ordered In₀.₅Ga₀.₅S, atomically thin sheet, on the lattice of InGaSe2 by revTPSS (remark: doubtful) => IP 6.26 eV
InSbTe₃, atomically thin sheet, +3.2% biaxial strain in its plane by PBE (remark: doubtful) => IP 5.42 eV
indium monoselenide, atomically thin sheet, -1.5% biaxial strain in its plane by TPSS => IP 6.12 eV
LiO4I, sheet by LDA => IP 8.55 eV